Computed values

Co4 Ir1 Ni3 (space group P3m1) by HSE12s (remark: doubtful: the run may have ended in a false, metastable or unconverged electronic or spin state) → total magnetic moment per atom 1.46 μB/atom
2H-MoS2 (space group P63/mmc), Pt_{Mo}, 1 in 8 by rVV10 → energy of substitution 4.27 eV
BaPdS2 (space group Cmcm) by AM05 → calculated energy band gap 0.28 eV
Si7 Zr10 (space group P-31m), Sn_{Si} (6-fold site), 1 in 21 by LDA (remark: doubtful: it includes the strain energy of another functional's geometry) → energy of substitution 1.87 eV